Calculated properties

According to PBE, Li4GeS2O2 (Cmcm) (remark: doubtful: the cell and its end members may not have kept one structure) has an energy relative to the composition-weighted average of Li₄GeO₄ and Li₄GeS₄ in their Cmcm forms of 84.13 meV atom⁻¹.